We ran r2SCAN meta-GGA on the (201) surface plane of tetragonal Cs2Cu4Ge4RbSe12Tl [P4cc] (remark: perhaps lowered by a distortion) and found that its surface energy is 0.2 J/m².